Simulation summary

vapor-phase conversion of Co(CH2CHCH2)(CO)2 into Co(CH2CHCH2)(SiH2Cl)Cl(CO)2 via SiH2Cl2 oxidative addition
functional: ωB97M-V//ωB97X-D3(BJ)
remark: this method missed its lab check on activation energies
enthalpy of activation at 298 K (singlet pathway, from separated reactants): 50.4 kJ mol⁻¹

In single atom on pristine 1H-phase WSe2 monolayer, free-standing
functional: HSE06+rVV10 on r2SCAN+rVV10 geometries
remark: not checked against measurements
cross-layer diffusion barrier starting at the landing site: 5.21 eV

C on As's site in free-standing monolayer arsenene (buckled honeycomb)
functional: rev-vdW-DF2
remark: such values missed their lab check
E(+/0) - E_VBM: -0.10 eV
E_CBM - E(+/0): 1.67 eV
ε(+1/0) − E_vac: -5.59 eV
E(0/−) - E_VBM: 1.37 eV
E_CBM - E(0/−): 0.20 eV
ε(0/-1) − E_vac: -4.12 eV

monoclinic hafnia (P21/c), silicon on the hafnium site, ground-state configuration in each charge state
functional: DD-r2SCAN
remark: the supercell may bias an open shell's anisotropy; not checked against measurements
linear strain dependence of the formation energy under in-plane biaxial tension on (001), defect charge -1, Fermi level pinned at the valence band edge: -28 meV/%
rate of change of formation energy with axial tensile strain, stress applied along [100] only, charge -1, electron chemical potential at the valence band maximum: -90 meV/%

amorphous-phase InGaZnO4, Zn atom (bonded to 4 O; 3.71 Å from the defect) at an O vacancy (charge 0; the missing O was bonded to 1 In and 3 Zn; nearest metals Zn at 1.6 Å, Zn at 1.8 Å, In at 1.9 Å, Zn at 2.5 Å and Ga at 3.3 Å)
functional: LAK on r2SCAN geometries
remark: such values missed their lab check; a learned potential made the glass
⁶⁷Zn quadrupole coupling C_Q (eQV_zz/h): 22.6 MHz

missing oxygen atom in amorphous In-Ga-Zn oxide with In, Ga and Zn in the atomic ratio 3:2:1, Δμ = 0 relative to ½O2, EF = CBM, sample 1 with 174 atoms
functional: DD-PBE0
remark: a learned potential made the glass; not checked against measurements
defect formation energy at the lowest-energy site, q = +2: 2.78 eV
defect formation energy at the lowest-energy site, q = 0: 2.37 eV

gas-phase reaction Al(CH3CH(CH3)O)(CH3)2 + SiH(OSiH3)3 → Al(Si(OSiH3)3)(CH3)2 + CH3CH(CH3)OH, second reactant: a molecular model of a hydride; surface modeled: silica
functional: transition-state theory with Eckart tunneling on PBE0-D3(BJ)//ωB97X-D3(BJ)
remark: not checked against measurements; another of the model's groups binds in the highest saddle, which may lie too low
log10(k∞/cm³ molecule⁻¹ s⁻¹) at 100 °C: -31.4
log10(k∞/cm³ molecule⁻¹ s⁻¹) at 200 °C: -28.2
log10(k∞/cm³ molecule⁻¹ s⁻¹) at 300 °C: -26.1
log10(k∞/cm³ molecule⁻¹ s⁻¹) at 400 °C: -24.6

Co–Pb pair (neutral atoms, isolated), lowest potential curve found, separated-atom asymptote set to zero
functional: scalar-relativistic MP2
remark: not checked against measurements; lacks spin-orbit coupling, which matters here
potential energy of interaction with the atoms 1 Å apart: 189.3 eV
potential energy of interaction with the atoms 1.1 Å apart: 121.4 eV
potential energy of interaction with the atoms 1.2 Å apart: 78.17 eV

RuAl(110) (clean surface), Ta atom (bonded to 5 N, and to 2 Al of the surface) of intact adsorbed Ta(NMe2)5, adsorbate coverage of 1.00 per nm²
functional: r2SCAN on r2SCAN+rVV10 geometries
remark: at best metastable, as a reacted form is lower
ground-state QTAIM charge of Ta: 2.34 e
Bader charge on Ta in the core-hole state, including the charge of the hole: 1.85 e
increase in the adsorbate's Bader electron population with the core hole (an overestimate of the charge transfer): 1.09

amorphous mixed oxide of indium, gallium and zinc in the atomic proportions 2:2:1, O atom (bonded to 1 In, 1 Ga and 1 Zn; 3.44 Å from the defect) at interstitial H (charge -1; as H on metal; nearest metals In at 1.8 Å, Ga at 1.9 Å, Zn at 3.3 Å, In at 3.4 Å and In at 3.4 Å)
functional: LAK on r2SCAN geometries
remark: such values missed their lab check; a learned potential made the glass; usually not the lowest form at this charge; includes a lasting rearrangement of the glass
¹⁷O C_Q: 4.94 MHz

conversion of AlCl* + H* to Al* + HCl* over the molybdenum (321) surface
functional: RPBE//rev-vdW-DF2
remark: no saddle, and the path may rise further; the top lies below the separated reactants or products
forward barrier on the proposed reaction coordinate, measured from the reactants adsorbed apart from each other: 2.06 eV

alpha-aluminum oxide, carbon on the aluminum site adjacent to the oxygen self-interstitial, charge 0, spin 1/2, about C1 symmetry, nucleus: Al with 6 O at 1.82 to 2.05 Å, 1.82 Å from the atom with the most spin
functional: DFT-HSE06
remark: this charge is never the stable one; the isotropic part lacks core polarization
²⁷Al Fermi contact coupling A_iso: -15.4 MHz
²⁷Al anisotropic hyperfine constant b (A∥ = a + 2b): 0.94 MHz

amorphous In-Ga-Zn oxide (In:Ga:Zn = 3:1:1), O atom (bonded to 2 In and 1 Ga; 2.68 Å from the defect) at interstitial H (charge +1; as a hydroxyl; nearest metals In at 2.5 Å, Ga at 2.6 Å, In at 2.7 Å, In at 2.7 Å and In at 2.8 Å)
functional: HSE06 on r2SCAN geometries
remark: such values missed their lab check; a learned potential made the glass
¹⁷O C_Q: 5.81 MHz

polar orthorhombic ZrO2 (space group 29) with a cation-site Ti fraction of 6.25%, (001) film, -1% biaxial strain, Zr30Ti2O64 SQS cell, homogeneous polarization switching via the tetragonal phase
functional: HSE06 on r2SCAN+rVV10 geometries
theoretical band gap (at the transition state): 4.85 eV

the gas-phase reaction Si(NMe2)4 + NH3 → Si(NH2)(NMe2)3 + HNMe2
functional: ωB97M-V//PBE0-D3(BJ)
remark: not checked against measurements; the barrier from the reactants' complex may be much higher
one-step enthalpic barrier at 298 K, measured from the isolated reactants: 153.0 kJ mol⁻¹
single-step activation free energy from separated reactants at 298 K and 1 bar: 202 kJ mol⁻¹
single-step activation free energy from separated reactants at 500 K and 1 bar: 234 kJ mol⁻¹
single-step activation free energy from separated reactants at 700 K and 1 bar: 265 kJ mol⁻¹

Na–Ca pair (neutral atoms, isolated), most stable electronic state found
functional: scalar-relativistic r2SCAN
ΔE from the lowest to the next-lowest electronic configuration found at R = 1 Å: 0.67 eV
ΔE from the lowest to the next-lowest electronic configuration found at R = 1.1 Å: 0.50 eV
ΔE from the lowest to the next-lowest electronic configuration found at R = 1.4 Å: 0.05 eV
ΔE from the lowest to the next-lowest electronic configuration found at R = 1.5 Å: 0.23 eV
ΔE from the lowest to the next-lowest electronic configuration found at R = 1.6 Å: 0.36 eV
ΔE from the lowest to the next-lowest electronic configuration found at R = 1.8 Å: 0.50 eV